hybrid DFT (HSE06) predicts that the (100) surface of Ir2PdSi2 (space group P4/mbm) (10.5 Å film) (remark: doubtful: it includes the strain energy of another functional's geometry) has an E_surf of 2.32 J m⁻².

DFT (PBEsol) gives the (100) FrTl2Cl3 surface (space group #139) (4.7 Å thick) an E_surf of 0.11 J m⁻².